First-principles data

ωB97X-D3(BJ) gives gaseous TeCl(NHtBu)⁺ (doublet, cation of: (tert-butylamido)chlorotellurium) (remark: the ion is at best metastable) a r(Te-Cl) of 2.262 Å, a r(Te-N) of 1.929 Å and a chlorine–tellurium–nitrogen angle of 95 deg.